Computed values

With DFT (PBEsol), we obtain for AgYO2 (P6_3/mmc) (-1.5% biaxial strain parallel to (11-20)) (remark: without LO-TO splitting) a highest phonon wavenumber at q = 0 (without LO–TO splitting) of 679 cm^-1.